Within optB86b-vdW, Hf$_2$TaN (space group Cmmm) is found to have a DOS within ~0.2 eV of E$_F$ of 0.436 states/eV per atom.
ZrMoSe$_3$Te (space group P3m1) was studied in TM, where its DOS within ~0.2 eV of E$_F$ equals 0.389 states/eV per atom.
Within rMS-RPBEl, Ti$_4$NiAl (space group I422) is found to have a DOS within ~0.2 eV of E$_F$ of 1.422 states/eV per atom.
copper germanium sulphide (space group Imm2) was studied in SG4, where its DOS within ~0.2 eV of E$_F$ equals 0.087 states/eV per atom.